{"compound": "cupromolybdite (Cu₃Mo₂O₉)", "method": "an independent-particle absorption spectrum (r2SCAN+U)", "limiting solar efficiency of a film 100 nm thick [%]": 10.1}
{"compound": "Mg2MnWO6", "space_group": "R3", "method": "an independent-particle absorption spectrum (r2SCAN+U)", "limiting solar efficiency of a film 100 nm thick [%]": 10.0}
{"compound": "CuO₆Sr₂Te", "space_group": "I4/m", "method": "an independent-particle absorption spectrum (r2SCAN+U)", "limiting solar efficiency of a film 100 nm thick [%]": 10.6}